{"compound": "hydroxylated monoclinic HfO2(001), with 7.6 bridging OH per nm²", "system": "surface Hf atom (bonded to 6 O, and to O of the adsorbate; 1.0 Å below the adsorbate-free surface's top heavy atom) beside reacted acetylacetone (enol) (split into C5H7O2 (on Hf) and H (on O)), coverage 0.95 per nm²", "method": "HSE06 ΔSCF on r2SCAN+rVV10 geometries", "remark": "its lab check passed, but had no case like this; its calibration, in a metal, may not carry over; other products may be lower; less sure for a transition metal in a compound", "Hf 4f7/2 binding energy (referenced to the vacuum level of the adsorbate-free surface, calibrated to one measured line) [eV]": 21.76}